- Ce₅Tl₃ intermetallic (I4/mcm): r2SCAN sizes of spin moments (with spin-orbit coupling, Ce) 1.17 μB, net spin moment (with spin-orbit coupling) 6.87 μB per formula unit
- Tc2N (P63/mmc): r2SCAN plasma frequency 5.37 eV, rms Fermi velocity 5.09 ×10⁵ m/s, resistivity times mean free path 9.19 ×10⁻¹⁶ Ω m², lowest plasma frequency 5.36 eV, highest plasma frequency 5.39 eV, resistivity times mean free path along best axis 9.14 ×10⁻¹⁶ Ω m²
- cerium actinium chromium oxide (CeAc₂CrO₆) (Fm3̄m): r2SCAN+U calculated band gap with spin-orbit coupling 0.00 eV
- barium silver telluride (BaAg₃Te₃) (P6₃/m): r2SCAN+rVV10 field gradient Vzz (Ag) -2.34 ×10²¹ V/m², field gradient's asymmetry (Ag) 0.90, field gradient Vzz (Ba) -2.78 ×10²¹ V/m², field gradient's asymmetry (Ba) 0.00, quadrupole coupling size (Ba) 15.8 MHz, highest NQR line (Ba) 7.92 MHz
- La₈NiRh₅ intermetallic (I4̄): r2SCAN volume 25.8 Å³ per atom
- sodium europium molybdenum oxide (NaEuMo₂O₈) (I4̄): r2SCAN elastic constant (C16) 15.4 GPa
- Mg14CrSn (Amm2): r2SCAN sizes of spin moments (with spin-orbit coupling, Cr) 4.07 μB
- Pd₃Au₂In₃ intermetallic (P6₃/mcm): r2SCAN reflectance (450 nm) 51 %, reflectance (550 nm) 58 %, reflectance (633 nm) 67 %, reflectance (650 nm) 69 %
- AgZnAl intermetallic (Imm2): r2SCAN states at the Fermi level per eV per atom of its element (Ag 4d) 0.042, states at the Fermi level per eV per atom of its element (Zn 3d) 0.007, states at the Fermi level per eV per atom of its element (Al 3p) 0.26
- Cs₂TlBi intermetallic (P2₁/m): r2SCAN+rVV10 volume 49.7 Å³ per atom
- La₂YSbO₇ (Imma): r2SCAN elastic constant (C44) 99.8 GPa, elastic constant (C55) 77.1 GPa, elastic constant (C66) 77.8 GPa
- PdPt₂Zn₃ intermetallic (P4/mmm): r2SCAN mean Bader basin volume (Pd) 16.5 Å³, mean Bader basin volume (Pt) 18.3 Å³, mean Bader basin volume (Zn) 10.4 Å³
- GdPt4In (F-43m): r2SCAN states at the Fermi level per eV per atom of its element (Gd 5d) 0.31, states at the Fermi level per eV per atom of its element (Gd 4f) 0.045, states at the Fermi level per eV per atom of its element (Pt 5d) 0.43, states at the Fermi level per eV per atom of its element (In 5s) 0.046, states at the Fermi level per eV per atom of its element (In 5p) 0.60
- C14H14Cl2N4Zn (P21): r2SCAN with spin–orbit coupling valence spin splitting 3 meV, conduction spin splitting 0.00 meV
- NH₄InI₃ (Pmm2): r2SCAN+rVV10 resistivity times mean free path along worst axis 75.1 ×10⁻¹⁶ Ω m²
- orthorhombic RbClO₄: r2SCAN r2SCAN gap without the coupling 6.65 eV
- CsLiHgSe2 (I-4m2): r2SCAN+rVV10 shifted to the HSE06 gap refractive index at 589 nm (across c) 2.77, refractive index at 589 nm (along c) 2.67
- RaPa(PO₄)₂ (C2/c): r2SCAN formation energy -3.10 eV per atom
- barium calcium arsenide (Ba₃Ca₂As₄) (C2/m): r2SCAN+rVV10 absorption of a small sphere in water (400 to 700 nm) 7.1 μm²/μm³, absorption of a small sphere in water (700 to 1350 nm) 0.63 μm²/μm³
- platinum copper boride (Pt₈Cu₃B₂) (C2/m): r2SCAN formation energy -0.14 eV per atom
- cesium copper americium sulfide (CsCuAmS₃) (Cmcm): r2SCAN+rVV10 states at Fermi level with spin-orbit coupling 0.44 per eV per atom
- titanium oxide (Ti₃O₅) (C2/m): r2SCAN+U mean electron effective mass 2.50 electron masses
- KCuPuBr5 (C2/c): r2SCAN+rVV10 volume 32.8 Å³ per atom
- LaPdSn5 (P4/mmm): r2SCAN states at Fermi level with spin-orbit coupling 0.54 per eV per atom